| compound | symmetry | theory | average Bader volume per Cs atom [Å³] | average Bader volume per Mn atom [Å³] | average Bader volume per Te atom [Å³] |
|---|---|---|---|---|---|
| CsMnTe2 | No. 12 | r²SCAN+rVV10 | 37.6 | 13.9 | 43.0 |